Computed values

- MgBr2 (P-3m1): r2SCAN+rVV10 distance to the next valence band 0.09 eV
- Cl8 Cs1 H2 U1 (P-1, No. 2): r2SCAN+rVV10 formation energy -1.66 eV per atom
- Cd1 Na2 O6 Pt2 (C2/m, No. 12): DFT (r2SCAN) distance to the next valence band 0.31 eV
- YScAu2Sn2 (Pm): DFT (r2SCAN) electrons per atom (filled shells, Sn 5s) 1.5, band centre from the valence band top (filled shells, Sn 5s) -7.78 eV, electrons per atom (filled shells, Sn 5p) 3.2, band centre from the valence band top (filled shells, Sn 5p) -2.76 eV
- Dy1 Na2 Se4 Tm1 (P2/m, No. 10): r2SCAN+rVV10 nearest neighbours (Tm–Se) 2.82 Å, nearest neighbours (Dy–Se) 2.85 Å, nearest neighbours (Na–Se) 2.98 Å
- Tl2VF6 (C2/m): r2SCAN+U volume 15.9 Å³ per atom
- KCuHgS2 (P2/c): r2SCAN+rVV10 electrons per atom (filled shells, K 3p) 6.0, band centre from the valence band top (filled shells, K 3p) -13.56 eV, electrons per atom (filled shells, Cu 3d) 9.7, band centre from the valence band top (filled shells, Cu 3d) -1.89 eV, electrons per atom (filled shells, Hg 5d) 10, band centre from the valence band top (filled shells, Hg 5d) -6.77 eV
- Ba2 Ca1 O6 Re1 (P-1, No. 2): hybrid DFT (HSE06) computed least direct gap 1.33 eV
- LiSrMoF6 (P312): r2SCAN+U shear modulus 21.4 GPa, Young's modulus 57.2 GPa, Poisson ratio 0.33, density 3.89 g/cm³, hydrostatic bulk modulus 57.8 GPa, universal anisotropy index 1.7
- La1 Zn1 (Pmma, No. 51): DFT (r2SCAN) nearest neighbours (La–Zn) 3.18 Å
- Li1 Pa2 Rb3 S6 (C2/m, No. 12): r2SCAN+rVV10 electron density of states mass 4.6 m_e, effective density of conduction states at 300 K 2.5e+20 per cm³, distance to the next conduction band of its spin 0.03 eV, hole density of states mass 29 m_e, effective density of valence states at 300 K 3.9e+21 per cm³, distance to the next valence band of its spin 2.37 eV
- Li2 O3 Pd1 (C2/m, No. 12): r2SCAN with spin–orbit coupling valence spin splitting 0.00 meV, valence spin splitting coefficient α 0.00 eV Å, conduction spin splitting 0.00 meV, conduction spin splitting coefficient α 0.00 eV Å